{"compound": "TaNb3As2Bi2", "space_group": "Pmm2", "system": "uniaxially strained by +4.5% along [001], zero transverse strain", "method": "DFT (PBEsol)", "energy relative to the unstrained cell [meV/atom]": 21.43, "uniaxial stress, positive in tension [GPa]": 7.444}
{"compound": "HfWTi3C5", "space_group": "R3m", "method": "PET-OMat-S (machine-learned potential)", "lowest optical phonon at the zone centre (negative if imaginary) [cm⁻¹]": 81.91}
{"compound": "WSeTe", "system": "freestanding sheet, ε_biax = +1% in plane", "method": "DFT-LDA", "remark": "doubtful", "electron affinity [eV]": 4.17}
{"compound": "B2 RuAl", "method": "DFT-LDA", "density of states within about 0.2 eV of the Fermi level [states/eV per atom]": 0.758, "mean Fermi velocity [10⁵ m/s]": 5.799}
{"compound": "SnGe2Te3", "space_group": "P-3m1", "system": "+1% biaxial strain parallel to (0001)", "method": "WC", "remark": "doubtful: the gap is so narrow that the bands may be crossed or inverted", "calculated band gap [eV]": 0.11}
{"compound": "SrVSb2", "space_group": "I4/mmm", "system": "-0.5% biaxial strain parallel to (110)", "method": "DFT (PBEsol)", "strain normal to the (110) plane [%]": 0.382}
{"compound": "L12 Pd3Fe", "method": "LDA (VWN)", "density of states within about 0.2 eV of the Fermi level [states/eV per atom]": 1.000, "mean Fermi velocity [10⁵ m/s]": 2.769, "spin polarisation near the Fermi level [%]": -47.70, "largest spin moment on one atom [μB]": 3.251, "experiment": "ordered moment 2.7 μB (Cu3Au type, for Fe)"}
{"compound": "rock-salt AgBr", "space_group": "Fm-3m", "method": "AM05", "hole mass (harmonic mean over directions) [m_e]": 0.534, "experiment": "hole mass 0.79 m_e (single crystal, polaron mass; one of two values from band anisotropy, cyclotron resonance)"}